Calculated properties

A sheet of SnGeSe4 (P2/m) (1 layer) was studied in r2SCAN+D3(BJ), where its cleavage energy E$_{cl}$ equals 0.31 J m⁻².
A neutral S-on-W antisite in a sheet of WS2 (36-atom cell) was studied in DFT-PBEsol, where its electron affinity equals 4.84 eV.
Within GFN1-xTB (tight binding), In4GaAlN6 (indium gallium aluminum nitride) (P3m1, no. 156) is found to have a C$_{44}$ of 26.56 GPa.
Within PBE+D3(BJ), trigonal WNbSSe$_3$ (P3m1, no. 156) is found to have a C$_{44}$ of 14.99 GPa and a Poisson's ratio (Hill) of 0.239.
Within DFT-PBEsol, orthorhombic NiCoB$_2$(010) surface (Amm2, no. 38) (4.3 Å thick film) is found to have a work function φ of 4.92 eV.
trigonal SnGeSi(11-20) surface (P3m1, no. 156) (H-capped slab of thickness 8.3 Å) was studied in optB86b-vdW, where its calculated bandgap equals 1.01 eV.
Within RPBE, the (100) surface of PtNiSi2 (Pmn21) (7.0 Å film) (remark: doubtful: it includes the strain energy of another functional's geometry) is found to have a specific surface energy of 1.42 J m⁻².
hcp Al(0001) surface (P6$_3$/mmc, no. 194) (11.7 Å thick film) was studied in AM05 (remark: doubtful: it includes the strain energy of another functional's geometry), where its specific surface energy equals 0.94 J m⁻². In experiments on Al (Fm-3m), the mean surface energy is 1.08 J/m² (solid at melting point).
A substitutional Sb impurity at the Si site in tetragonal Ge$_2$SiC (P-4m2, no. 115) (1 out of 8) was studied in DFT-PBEsol, where its density of states within about 0.4 eV of the Fermi energy equals 0.137 states/eV per atom.
Within DFT-PBEsol, a neutral P-on-Co antisite in SrCo2P2 (I4/mmm) (25-atom cell) is found to have an average outward breathing displacement of the defect's nearest neighbours of 0.084 Å and a maximum host-atom displacement Δr$_{max}$ of 0.395 Å.
A substitutional Sn impurity at the In site in rhombohedral GaInS$_3$ (R32, no. 155) (1 out of 6) was studied in PET-OMat-S (machine-learned potential), where its substitution energy E$_{sub}$ equals 0.56 eV.
rhombohedral CdPbSSe(11-20) surface (R3m, no. 160) (6.0 Å thick film) was studied in DFT-PBE, where its electron affinity equals 3.50 eV.